Calculated properties

1. InGaZnO₄ in the amorphous state, O atom (bonded to 1 In and 2 Ga; 2.07 Å from the defect) at an O vacancy holding two H (charge +2; as one H on metal and a hydroxyl; the missing O was bonded to 1 Ga and 3 Zn; nearest metals Zn at 1.8 Å, Zn at 1.9 Å, Zn at 2.7 Å, Ga at 3.1 Å and In at 3.4 Å): LAK on r2SCAN geometries (remark: such values missed their lab check; a learned potential made the glass) C_Q(¹⁷O) 5.00 MHz